DFT results

LDA on r²SCAN+rVV10 geometries run on free-standing Hf0.5Zr0.5O2 slab (parent phase: polar orthorhombic Pca21, orientation: (011), cation layers: 8), 1 × (H⁺ attached to the negative side, F⁻ to the positive side) per 37 Å² cell, Hf and Zr occupying alternate planes, polar along c (remark: not checked against measurements; the bare film is only metastable) finished: total-energy change per pair of compensating surface charges, relative to the bare film, with HF consumed (negative if favored) = -3.482 eV
one-shot HSE06 on r²SCAN+rVV10 orbitals and geometries run on T-phase (P42/nmc) HfO2 (101) film with 5 layers of metal ions and vacuum on both sides, 3 adsorbed H2O per face per 45 Å² surface unit cell, indices based on a 3.6 × 3.6 × 5.2 Å unit cell (remark: the same calculation in r2SCAN+rVV10 missed its lab check; the bare film is only metastable; it may have no barrier to the lower form; only metastable) finished: average adsorption energy E_ads per H2O molecule, referenced to the clean slab (negative if favourable) = -1.142 eV